Calculated properties

r2SCAN run on BaNiRuP2 [I-4m2] finished: imaginary part of the dielectric constant due to interband transitions at 0.5 eV = 29, imaginary part of the dielectric constant due to interband transitions at 0.75 eV = 24, imaginary part of the dielectric constant due to interband transitions at 1 eV = 15, imaginary part of the dielectric constant due to interband transitions at 1.25 eV = 16, imaginary part of the dielectric constant due to interband transitions at 1.5 eV = 13, imaginary part of the dielectric constant due to interband transitions at 2 eV = 11
r2SCAN run on SrIr4Sn6 [I-42m] finished: C11 = 232 GPa, C12 = 62.9 GPa, C13 = 77.6 GPa, C33 = 255 GPa, C44 = 70.4 GPa, C66 = 25.3 GPa
r2SCAN run on PdCu5 [C2/m] finished: real part of the dielectric function at 633 nm = -11, ε_2 at 633 nm = 14
r2SCAN run on Nb2ZnC [P63/mmc] finished: real part of the dielectric function at 633 nm = 1.4, ε_2 at 633 nm = 24
r2SCAN run on ZrTi5Fe6 [Cmmm] finished: net spin moment = 0.00 μ_B/atom
r2SCAN run on Sc6CoCu [I4/mmm] finished: absolute value of eQV_zz/h at the copper nucleus = 6.87 MHz, highest Cu NQR frequency = 3.43 MHz
r2SCAN+U run on Co3(BO3)2 [Pnnm] finished: Pugh's ratio B/G = 2.42, longitudinal sound velocity v_L = 7.16 km s⁻¹, S-wave velocity V_S = 3.70 km s⁻¹, average elastic wave velocity v_m = 4.14 km s⁻¹, Debye temperature = 581 K, minimum phonon thermal conductivity = 1.8 W m-1 K-1
r2SCAN run on Y2ZnIn2 [Amm2] finished: cell volume per atom = 24.1 Å³ per atom
HSE06 run on C11H10BF2IN2 [P-1] finished: calculated VBM–CBM gap = 2.35 eV
r2SCAN run on V2FeGe [P21/m] finished: V 3d electron count per atom (filled states) = 4.0, occupied V 3d band centre relative to E_F = -1.96 eV, Fe 3d electron count per atom (filled states) = 6.8, occupied Fe 3d band centre relative to E_F = -2.60 eV, Ge 4s electron count per atom (filled states) = 1.4, occupied Ge 4s band centre relative to E_F = -9.86 eV
r2SCAN run on K2PdO3 [P63/mcm] finished: effective mass of conduction electrons within the a–b plane = 7.0 m0, electron effective mass along [001] = 1.4 m0
r2SCAN run on rhombohedral CaUO4 finished: U 6d electron count per atom (filled states) = 1.6, band center ε_6d − E_VBM of occupied U states = -3.27 eV, U 5f electron count per atom (filled states) = 2.5, band center ε_5f − E_VBM of occupied U states = -1.47 eV, O 2p electron count per atom (filled states) = 4.7, band center ε_2p − E_VBM of occupied O states = -1.89 eV
r2SCAN run on Pt8Zn2Al [C2/m] finished: ρλ along the worst axis = 19.1 ×10⁻¹⁶ Ω m²
r2SCAN+U run on Sr2Fe(CO3)F5 [P2_1/c] finished: energy separation to the next valence band of the same spin = 0.00 eV
r2SCAN run on PuRhIrGe2 [I-4m2] finished: DOS(E_F) = 0.52 per eV per atom
r2SCAN run on CoCr2Se4 [C2/m] finished: C11 = 113 GPa, C12 = 26.5 GPa, C13 = 38.0 GPa, C22 = 139 GPa, C23 = 52.5 GPa, C33 = 126 GPa
r2SCAN+rVV10 run on VRuBi [P4/nmm] finished: calculated VBM–CBM gap = 0.00 eV
r2SCAN run on Mg4NiIn [Immm] finished: Ni 3d electron count per atom (filled states) = 9.1, occupied Ni 3d band centre relative to E_F = -1.82 eV, In 5s electron count per atom (filled states) = 1.7, occupied In 5s band centre relative to E_F = -5.71 eV, In 5p electron count per atom (filled states) = 3.7, occupied In 5p band centre relative to E_F = -2.38 eV
r2SCAN run on Ni9ZnSi2 [P4/mmm] finished: unscreened plasma energy of the conduction electrons = 3.01 eV, minimum unscreened plasma energy over polarizations = 2.58 eV, energy of the lowest plasmon mode = 18.96 eV, Q_LSP (−ε′/ε″) at 633 nm = 0.48, solar absorptivity of the opaque material = 33 %, daylight transmittance of a 10 nm film = 19 %
r2SCAN run on MnPd15Zn4 [P4/mmm] finished: V_zz(Mn) = -0.17 ×10²¹ V/m², asymmetry parameter of the electric field gradient at Mn = 0.00, absolute value of eQV_zz/h at the manganese nucleus = 1.38 MHz, highest Mn NQR frequency = 0.415 MHz
r2SCAN run on NaCuS2 [Pnnm] finished: electron DOS effective mass = 4.6 m0, 300 K effective density of conduction-band states N_C = 2.5e+20 cm⁻³, CB1–CB2 separation = 0.00 eV, m_h* = 2.4 m0, DOS effective mass m*_DOS (holes) = 4.7 m0, 300 K effective density of valence-band states N_V = 2.5e+20 cm⁻³
r2SCAN run on Ba2Cu4GeSb3 [P-4m2] finished: first-neighbor distance r(Cu–Ge) = 2.64 Å, first-neighbor distance r(Cu–Sb) = 2.64 Å, first-neighbor distance r(Ba–Sb) = 3.49 Å
HSE06 run on NaPbMnO4 [Imma] finished: calculated E_g^dir = 1.97 eV, calculated E_g^SOC = 1.85 eV
r2SCAN run on Ta4ZnB [P4/mcc] finished: absolute value of eQV_zz/h at the zinc nucleus = 3.81 MHz, highest Zn NQR frequency = 1.14 MHz, V_zz(B) = 1.17 ×10²¹ V/m², asymmetry parameter of the electric field gradient at B = 0.00, absolute value of eQV_zz/h at the boron nucleus = 1.15 MHz, highest B NQR frequency = 0.575 MHz